Calculated properties

ilmenite cadmium metastannate (space group R3̄, rhombohedral), substitutional In impurity at the Cd site (In(Cd)), 1 in every 8 substituted
functional: GGA-PBEsol
ΔE_sub: -0.52 eV